| Compound | Space group | Case | Functional | Result |
|---|---|---|---|---|
| orthorhombic NaSrZnAs (sodium strontium zinc arsenide) | Imm2, no. 44 | - | PBEsol | highest zone-centre vibration of the computed cell 170.3 cm⁻¹ |
| cubic CsVN$_2$ (cesium vanadium nitride) | Fd-3m, no. 227 | - | N12-SX | highest zone-centre vibration of the computed cell 1073 cm⁻¹ |
| orthorhombic AcLuSe$_3$ (actinium lutetium selenide) | Cmcm, no. 63 | - | MACE-MPA-0 (machine-learned potential) | formation energy -2.0 eV/atom |
| orthorhombic Sc$_2$InN$_3$ (scandium indium nitride) | Immm, no. 71 | +0.8% biaxial strain parallel to (010) | PBEsol | lowest optical phonon at the zone centre (negative if imaginary) 128.4 cm⁻¹; mean lattice thermal conductivity at 300 K 12.54 W/(m K); mean lattice thermal conductivity at 300 K with a single isotope of each element 12.55 W/(m K) |
| monoclinic CrCuTe$_4$ (chromium copper telluride) | P2/m, no. 10 | - | HSE06 | density of states within about 0.2 eV of the Fermi level 0.188 states/eV per atom; spin polarisation near the Fermi level 23.74 %; largest spin moment on one atom 3.389 μB |
| monoclinic CaLaAgSe$_3$ (calcium lanthanum silver selenide) | P2$_1$/m, no. 11 | - | PBEsol | transverse speed of sound in a polycrystal 2.203 km/s; elastic Debye temperature 249.0 K |
| tetragonal intermetallic YPt$_2$Ag | I4/mmm, no. 139 | - | M06-SX | density of states within about 0.2 eV of the Fermi level 0.207 states/eV per atom; mean Fermi velocity 9.735 10⁵ m/s |
| hexagonal intermetallic RuAg$_3$ | P-6m2, no. 187 | - | PBEsol | elastic Debye temperature 286.3 K |